{"formula": "tetragonal rutile vanadium(IV) oxide (001) surface", "case": "7.1 Å film", "xc": "optB86b-vdW+U", "remark": "doubtful", "CBM depth below vacuum [eV]": 5.30}
{"formula": "Ge2Sb2Se5", "sg": "P-3m1", "case": "freestanding sheet, 1 layer", "xc": "HSE06@PBE", "IP [eV]": 5.42}